Within r2SCAN+SOC, a (11-20)-oriented surface of trigonal HfTaSi2C4 in No. 156 (t_film = 6.5 Å) is found to have a calculated VBM–CBM gap of 0.76 eV.
A (110)-oriented surface of orthorhombic K2LiInAs2 (potassium lithium indium arsenide) in No. 64 (t_film = 14.8 Å) was studied in PBEsol+D3(BJ), where its calculated VBM–CBM gap equals 0.68 eV.
Within r2SCAN+SOC, a (010)-oriented surface of monoclinic Ba-Pt-In-Sn compound BaPt2InSn in No. 11 (t_film = 7.0 Å) is found to have a calculated VBM–CBM gap of 0.00 eV.
Within PBEsol, monoclinic Ta-Nb-Mo-W compound TaNb2Mo7W in No. 8 is found to have a calculated VBM–CBM gap of 0.00 eV.
Ti2Co2In in P4/mbm was studied in HISS, where its calculated VBM–CBM gap equals 0.00 eV.
A (010)-oriented surface of monoclinic Mg2BN2Br in No. 15 (t_film = 9.9 Å) was studied in HSE06, where its calculated VBM–CBM gap equals 3.47 eV.
monoclinic ordered Cd1.5Hg0.5GeTe4 in No. 5 was studied in LC-ωPBE, where its calculated VBM–CBM gap equals 6.08 eV.
Within revPBE0, monoclinic Zn6S2SeTe3 in No. 8 is found to have a calculated VBM–CBM gap of 2.56 eV.
The (11-20) surface of HfTiNi2 in R-3m (4.1 Å film) was studied in r2SCAN+rVV10, where its calculated VBM–CBM gap equals 0.00 eV.
Within HSE03+SOC, a (10-10)-oriented film of Nb-Co-Sn compound Nb2Co3Sn (thickness: approx. 9 Å, indexing: ordered cell, substitution: Rh for outermost Co) is found to have a calculated VBM–CBM gap of 0.00 eV.
Within HSE06, the (010) surface of Ag2GeTe3 in Cmc21 (3.8 Å film) is found to have a calculated VBM–CBM gap of 1.88 eV. In experiments on bulk Ag2GeTe3 (phase not stated), the band gap is 0.25 eV (thermal gap, transport).
triclinic Ag6BiSbS4Se4 in No. 1 was studied in HSE06, where its calculated VBM–CBM gap equals 0.15 eV.
A (100)-oriented surface of orthorhombic Ba2PbF6 (barium lead fluoride) in No. 71 (t_film = 4.3 Å) was studied in LDA, where its calculated VBM–CBM gap equals 5.38 eV.
A (100)-oriented surface of tetragonal YRh2GaSi (yttrium rhodium gallium silicide) in No. 129 (t_film = 4.1 Å) was studied in AM05, where its calculated VBM–CBM gap equals 0.00 eV.
rhombohedral ordered GeS0.2Se0.6Te0.2 in No. 160 was studied in BLYP, where its calculated VBM–CBM gap equals 0.47 eV.
monoclinic Sr5CaSSe3Te2 in No. 8 was studied in HSE06, where its calculated VBM–CBM gap equals 2.65 eV.
CsScS2 in R3m was studied in WC, where its calculated VBM–CBM gap equals 1.65 eV.
Within HSE06, a (110)-oriented surface of tetragonal germanium ditelluride in No. 122 (t_film = 12.3 Å) is found to have a calculated VBM–CBM gap of 0.00 eV. Experimentally, GeTe2 (amorphous) has an optical gap of 0.85 eV (film, as-deposited by vacuum evaporation, Tauc plot).
Within r2SCAN, a (11-20)-oriented surface of rhombohedral ordered Rb0.5Na0.5HgBr3 in No. 148 (t_film = 7.1 Å) (remark: doubtful: the cells may differ in a second way, such as a distortion that only some of them made, so their differences needn't come from the stated change) is found to have a calculated VBM–CBM gap of 3.03 eV.
Within HSE06, the (10-10) surface of Ba3MnSb2O6 in P-3m1 (5.0 Å film) is found to have a calculated VBM–CBM gap of 0.00 eV.
Within HSE06, monoclinic Ta3TiC3Si in No. 8 is found to have a calculated VBM–CBM gap of 0.00 eV.
Within PBEsol, a (11-20)-oriented surface of rhombohedral Co-Ni-Cu compound Co4NiCu2 in No. 166 (t_film = 3.7 Å) is found to have a calculated VBM–CBM gap of 0.00 eV.
Within PBEsol, a (001)-oriented surface of orthorhombic La-Zr-Sn compound LaZr2Sn in No. 63 (t_film = 6.6 Å) is found to have a calculated VBM–CBM gap of 0.00 eV.
Within HSE06, a (110)-oriented surface of tetragonal ordered PbSe0.75Te0.25 in No. 123 (t_film = 15.5 Å) is found to have a calculated VBM–CBM gap of 1.01 eV.